With r²SCAN, we obtain for K2MnIO6 [I4/mmm] an enthalpy of formation of -1.27 eV atom⁻¹.

Calculations on Rb2Mg2AsP [Amm2] with r2SCAN+rVV10 yield a mass per unit volume of 3.16 g/cm3, a signed distance to the hull of all other phases (positive above) of 52 meV per atom and an energy of cohesion of 2.75 eV atom⁻¹.

Calculations on Na4SI2 [P-3m1] with HSEsol yield an enthalpy of formation of -1.20 eV atom⁻¹.

Calculations on Au3F32Mo4 [P-1, no. 2] with r2SCAN+U (remark: the magnetic order is undecided) yield a net spin moment of 0.03 μB/atom.

Calculations on BeCN2 [I-42d, no. 122] with HSE06 yield a calculated Eg (direct) of 5.86 eV.

With HSE06+D3, we obtain for MgI2 [I-42d] a calculated Eg (direct) of 4.69 eV and a mass per unit volume of 4.03 g/cm3. Experiment gives MgI2 (hexagonal, P-3m1) a density of 4.43 g/cm³.

With r²SCAN, we obtain for CPTa3 [P63mc, no. 186] an average volume per atom of 14.5 Å³ per atom.

With r2SCAN+rVV10, we obtain for Cl3EuTl [R-3c, no. 167] an enthalpy of formation of -2.12 eV atom⁻¹.

With r²SCAN, we obtain for BaO6Os2 [P-31m, no. 162] a max. atomic moment of 1.16 μB, a magnetization of 0.00 T and an energy advantage of parallel spin alignment over the best alternative arrangement of -281 meV per magnetic atom.

With r²SCAN, we obtain for CuNa5O2S [P4/mmm, no. 123] a net spin moment of 0.00 μB/atom.

With HSE06, we obtain for LuNaO8W2 [C2/c, no. 15] a calculated Eg (direct) of 5.02 eV.

Calculations on NiRhO3 [R-3] (transition: Curie) with PBE linear response, mean field yield a TC^MFA (linear response) of 307 K.

Calculations on F2Li2Ni3O3 [I4/mmm, no. 139] with r2SCAN+U yield a mass per unit volume of 5.18 g/cm3 and a signed distance to the hull of all other phases (positive above) of 42 meV per atom.

Calculations on Hg3SSe2 [C2, no. 5] with HSE06+D3 yield an enthalpy of formation of -0.27 eV atom⁻¹.

With r²SCAN, we obtain for F6ReSr [Fm-3m, no. 225] an average volume per atom of 20.8 Å³ per atom.

With HSE06+D3, we obtain for RbBiS2 [R-3m] an enthalpy of formation of -0.91 eV atom⁻¹.

Calculations on Cl7MnP [P63, no. 173] with r2SCAN+U yield a max. atomic moment of 4.50 μB, a magnetization of 0.00 T and an energy advantage of parallel spin alignment over the best alternative arrangement of -16.7 meV per magnetic atom.

Calculations on MnO5V2 [C2/c, no. 15] with r2SCAN+U yield a mass per unit volume of 4.23 g/cm3 and a signed distance to the hull of all other phases (positive above) of 74 meV per atom.

Calculations on AlFe3La [P4/nmm, no. 129] with PBE yield an average volume per atom of 17.9 Å³ per atom.

With r²SCAN, we obtain for Ti2TcRu [Fm-3m] a modulus of rigidity of 99 GPa and a Young's modulus of 258 GPa.

With r²SCAN, we obtain for MnNdOSb [P4/nmm, no. 129] a current spin polarization along the optimal direction of 0.0 %, a maximum altermagnetic spin splitting of 0.00 eV and an average altermagnetic spin splitting of 0.000 eV.

With r2SCAN+rVV10, we obtain for CdCu2O4 [P2/c, no. 13] a B0 of 84 GPa.

With PBE, we obtain for Al2K2O7Sb2 [P-3m1, no. 164] a mass per unit volume of 3.46 g/cm3, a signed distance to the hull of all other phases (positive above) of -48 meV per atom and an energy of cohesion of 4.89 eV atom⁻¹.

Calculations on CsHg3Pd2 [P6/mmm, no. 191] with r2SCAN+rVV10 yield a mass per unit volume of 10.43 g/cm3, a signed distance to the hull of all other phases (positive above) of 39 meV per atom, an energy of cohesion of 2.24 eV atom⁻¹ and a density of states at the Fermi energy of 0.36 per eV per atom.

With r²SCAN, we obtain for KCuF4 [Cmc21] an enthalpy of formation of -2.19 eV atom⁻¹.

With HSE06, we obtain for Ag2HgO2 [P41212, no. 92] a calculated Eg (direct) of 1.46 eV, a mass per unit volume of 8.63 g/cm3 and a signed distance to the hull of all other phases (positive above) of 9 meV per atom.

Calculations on CuHgK4O4 [Imma, no. 74] with r2SCAN+rVV10 yield an average volume per atom of 22.9 Å³ per atom.

Calculations on AsCuKNa [Pmma, no. 51] with PBEsol yield a modulus of volume elasticity of 27 GPa, a modulus of rigidity of 12 GPa and a Young's modulus of 32 GPa.

Calculations on K2Pd3S4 [Fmmm, no. 69] with r2SCAN+rVV10 yield a mass per unit volume of 4.26 g/cm3, a signed distance to the hull of all other phases (positive above) of -13 meV per atom and an energy of cohesion of 3.88 eV atom⁻¹.

Calculations on Hf12N2Zr3 [P-1, no. 2] with r²SCAN yield an average volume per atom of 20.3 Å³ per atom.

Calculations on rhombohedral Cl3CsGe [R3m, no. 160] with HSEsol yield a calculated Eg (direct) of 5.13 eV and a mass per unit volume of 3.00 g/cm3. Experiment gives Cl3CsGe (hexagonal) a density of 3.15 g/cm³ (298 K).

Calculations on As3I8Y8 [R-3m, no. 166] with PBE yield a mass per unit volume of 4.73 g/cm3, a signed distance to the hull of all other phases (positive above) of 26 meV per atom, an energy of cohesion of 4.15 eV atom⁻¹ and a density of states at the Fermi energy of 0.32 per eV per atom.